Simulation summary

HSE06 hybrid DFT run on orthorhombic AlGaScN3 (No. 44), biaxially strained by -3% in the (001) plane finished: calculated band gap = 2.6 eV
DFT (PBEsol) run on CsRbK2Br4 (P2/m) finished: bulk modulus = 14 GPa
PET-OMAD-S (machine-learned potential) run on tetragonal CaLiRbSe2 (No. 119) (remark: without LO-TO splitting) finished: highest zone-center phonon frequency = 314 cm⁻¹
HSE06 hybrid DFT run on orthorhombic PdV5 (No. 65) finished: calculated band gap = 0.0 eV